Simulation summary

PBEsol gives Sc<sub>2</sub>In<sub>2</sub>GaN<sub>5</sub> (space group Imm2) a conduction-band effective mass of 0.15 m_e. PBEsol gives B2NP (space group Cm) a conduction-band effective mass of 0.46 m_e. optB88-vdW gives Al<sub>3</sub>P<sub>3</sub>N<sub>8</sub> (space group R-3m) a conduction-band effective mass of 0.29 m_e. PBEsol predicts that CdMnSe<sub>2</sub> (space group Cm) has a conduction-band effective mass of 0.15 m_e. LDA predicts that KLaTi<sub>2</sub>O<sub>6</sub> (space group Amm2) has a conduction-band effective mass of 0.90 m_e. r2SCAN predicts that ordered Mg<sub>0.8</sub>Cd<sub>0.2</sub>O (space group R-3m) has a conduction-band effective mass of 0.46 m_e. PBEsol gives LiC (space group Immm) ((100) plane strained biaxially by -2.25%, remaining dimensions unchanged) a conduction-band effective mass of 0.55 m_e. PBEsol predicts that delafossite CuAlO2 (space group R-3m) has a conduction-band effective mass of 0.68 m_e. SCAN gives a sheet of GaSe a conduction-band effective mass of 0.17 m_e. LDA predicts that KMgBi (space group P4/nmm) has a conduction-band effective mass of 0.06 m_e. LDA predicts that ZnGeN2 (space group P21/c) (-1% uniaxial strain along [100]) has a conduction-band effective mass of 0.22 m_e. RPBE predicts that RbVCrO6 (space group Imma, No. 74) has a conduction-band effective mass of 0.49 m_e. LDA gives B1 SrS (at a pressure of 3 GPa) a conduction-band effective mass of 0.39 m_e. PBE predicts that Bi<sub>2</sub>TiWO<sub>8</sub> (space group C2) has a conduction-band effective mass of 0.86 m_e. r2SCAN+rVV10 gives TlGaSSe (space group P-6m2) a conduction-band effective mass of 0.11 m_e. PBE gives Hf2ZrTiO8 (space group P-42m) (remark: doubtful) a conduction-band effective mass of 2.03 m_e.